Computed values

r2SCAN predicts that an O atom (bonded to 2 In and 1 Ga; 2.80 Å from the defect) at an O vacancy (charge +2; the missing O was bonded to 1 In, 1 Ga and 1 Zn; nearest metals Zn at 2.2 Å, Ga at 2.5 Å, In at 2.7 Å, Ga at 3.2 Å and In at 3.4 Å) in amorphous InGaZnO4 (cooled at 3 K/ps) (remark: such values missed their lab check; a learned potential made the glass) has a quadrupole coupling C_Q of ¹⁷O of 4.13 MHz and a field-gradient asymmetry η of 0.68.
PBEsol ΔSCF on r²SCAN+rVV10 geometries gives a Cl atom (in Cl2Ta; bonded to Ta; accepting an H bond from O) of the adsorbed product of the step O-H* + (O)2TaCl3* → (O)3TaCl2* + HCl (earlier: TaCl5 binds at O-H and loses Cl as HCl, then the grafted group loses Cl as HCl to another O-H) on amorphous SiO2 with 4.1 OH groups/nm² (adsorption density 0.69 nm⁻²) (remark: its lab check passed, but had no case like this; one small patch, and a learned potential made the glass; the surface is metastable, as it has a lower form; the product may have lower forms) a core-level Cl 2p3/2 binding energy (from the vacuum level of the adsorbate-free surface, calibrated to one measured line) of 204.94 eV.